DFT results

crystal & system & theory & remark & log10(net TOF / s⁻¹) at 150 °C, without competing reactions & log10(net TOF / s⁻¹) at 250 °C, without competing reactions & log10(net TOF / s⁻¹) at 350 °C, without competing reactions \\
\hline
amorphous SiO2 with 4.1 OH per nm² & reaction [C4H9O3P]H* + RuCp2 → [C4H9O3P]Ru(C5H5)* + CpH (RuCp2 = bis(cyclopentadienyl)ruthenium) at a full inhibitor layer of butylphosphonic acid (bound by BuPO3H2 + OH* → PC4H10O3* + H2O; 3.4 per nm²), less one molecule per cell,, 1.45 nm² cell, gas at 10 Pa & transition-state theory on ωB97M-V//r²SCAN+rVV10 & not checked against measurements; one patch of a glass that a learned potential made; the slab has a lower form; with estimated vibrations & -17.4 & -14.2 & -12.0 \\